Simulation summary

gas-phase dissociation MnCp(CO)(SMe2)⁺ → MnCp(CO)⁺ + Me2S
functional: ωB97M-V//ωB97X-D3(BJ)
remark: not checked against measurements; a ground state's spin is unsure
E_diss at 0 K: 1.31 eV

gas-phase dissociation Ni(OH)(hfac)⁻ → Ni(hfac) + OH⁻, hfac: hexafluoroacetylacetonato
functional: ωB97M-V//ωB97X-D3(BJ)
remark: not checked against measurements
E_diss at 0 K: 3.72 eV

gas-phase dissociation HfMe(NMe2)2⁺ → HfMe(NMe2) + NMe2⁺ (rearranged)
functional: ωB97M-V//ωB97X-D3(BJ)
remark: not checked against measurements; the spin-orbit correction may lower a closed shell slightly too much
E_diss at 0 K: 3.99 eV

[InF3(CO)]⁻ (loosely associated fragments) → [InF2(CO)]⁻ (loosely associated fragments) + F in the gas phase
functional: ωB97M-V//ωB97X-D3(BJ)
remark: not checked against measurements
E_diss at 0 K: 3.62 eV

gas-phase dissociation In(NH2)(NHtBu)2⁺ → In(NH2)(NHtBu)⁺ + NHtBu
functional: ωB97M-V//ωB97X-D3(BJ)
remark: not checked against measurements
E_diss at 0 K: 1.77 eV

gas-phase dissociation WCl5(OSiMe3)⁺ → WCl5⁺ + OSiMe3
functional: ωB97M-V//ωB97X-D3(BJ)
remark: not checked against measurements; the ion is at best metastable
E_diss at 0 K: 2.75 eV

the gas-phase dissociation ScCl3(thf)⁻ → ScCl2(thf)⁻ (as loosely held pieces) + Cl, thf: tetrahydrofuran
functional: ωB97M-V//ωB97X-D3(BJ)
remark: not checked against measurements; spin-contaminated
E_diss at 0 K: 5.61 eV

the gas-phase dissociation Cr(CO)5(NH3)⁻ (in loosely held pieces) → Cr(CO)5⁻ + NH3
functional: ωB97M-V//ωB97X-D3(BJ)
remark: not checked against measurements
E_diss at 0 K: 0.18 eV

gas-phase dissociation Cu(nacnac)(C2H4)⁻ (rearranged) → Cu(C2H4)⁻ (as loosely held pieces) + nacnac, nacnac: N,N'-dimethyl-2,4-pentanediiminato
functional: ωB97M-V//ωB97X-D3(BJ)
remark: not checked against measurements; the ion is at best metastable
E_diss at 0 K: 2.95 eV

gas-phase fragmentation of precursor ion W(PF3)4⁺ to product ion W(PF3)3⁺ and neutral PF3
functional: ωB97M-V//ωB97X-D3(BJ)
remark: not checked against measurements
E_diss at 0 K: 1.66 eV

gas-phase dissociation Ti(OtBu)4⁺ → Ti(OtBu)3 + OtBu⁺ (rearranged)
functional: ωB97M-V//ωB97X-D3(BJ)
remark: not checked against measurements
E_diss at 0 K: 1.58 eV

the gas-phase dissociation NiCl2(tmeda)⁺ → NiCl2⁺ + tmeda, tmeda: tetramethylethylenediamine
functional: ωB97M-V//ωB97X-D3(BJ)
remark: not checked against measurements; a ground state's spin is unsure; spin-contaminated
E_diss at 0 K: 5.34 eV